DFT-r2SCAN run on Sr3Ag2Si4 (C2/m) finished: heat of formation = -0.45 eV/atom
DFT-r2SCAN run on Ca2PdGa3 (P6_3/mmc) finished: width of the energy range where the principal components of Re ε differ in sign = 0.00 eV, absorptive part ε_2 of the interband dielectric function averaged from 800 to 2500 nm = 36
DFT-r2SCAN run on ZrFe2BC (Cmcm) finished: centre of gravity of the occupied C 2p states with respect to the Fermi energy = -4.23 eV
DFT-r2SCAN run on ScMnGa2 (Cmcm) finished: average volume of scandium atoms by Bader partitioning = 11.9 Å³, average volume of manganese atoms by Bader partitioning = 15.6 Å³, average volume of gallium atoms by Bader partitioning = 20.1 Å³